crystal; system; theory; remark; result
H-terminated Si(111) (one H per surface Si atom); "band of the Si-H stretch of SiH bonded to three Si (the higher in wavenumber of 2 such; 3 modes per cell) at the reacting site after the step Si-H* + SiMe3(NMe2) → Si-SiMe3* + HNMe2, 1.2 nm² cell"; rev-vdW-DF2; "not checked against measurements; the product may have lower forms"; I_IR per cell (E ⊥ surface) 27 km/mol
β-Si3N4(0001) with NH2 and NH coverages of 6.0 and 6.0 nm⁻²; band of the symmetric Si-H stretch of SiH2 bonded to I and N (one mode per cell) at the reacting site after the step N-H* + SiH2I2 → N-SiH2I* + HI, 1.5 nm² cell; r2SCAN+rVV10; "not checked against measurements; the product may have lower forms"; I_IR per cell (E ⊥ surface) 13 km/mol
α-cristobalite SiO2(101) surface with 4.9 single silanol groups per nm²; "band of the Si-O stretch of O bonded to Hf and Si (mixed with the Hf-O stretch of O bonded to Hf and Si; one mode per cell) at the reacting site after the step Hf-O-H* + ZrCl4 → Hf-O-ZrCl3* + HCl (earlier: HfCl4 binds at O-H and loses Cl as HCl, then H2O replaces the grafted group's Cl with OH, releasing HCl (three times)), 1.6 nm² cell"; PBEsol; "not checked against measurements; the product may have lower forms; rough, from few k-points"; integrated IR absorption intensity per cell, summed over both in-plane polarisations 230 km/mol
hydroxylated alpha-Al2O3 (0001) carrying 15.3 × 10¹⁴ bridging OH/cm²; "band of the bend of CH bonded to two C (mixed with the C-C stretch of CH bonded to two C; bend of CH bonded to two C and Hf; the 3rd highest in wavenumber of 7 such; one mode per cell) at the reacting site after the step O-H* + Hf(MeCp)2Me(OMe) → O-Hf(MeCp)2(OMe)* + CH4, 1.4 nm² cell"; PBEsol; "not checked against measurements; the product may have lower forms; rough, from few k-points"; integrated IR absorption intensity per cell, summed over both in-plane polarisations 3.3 km/mol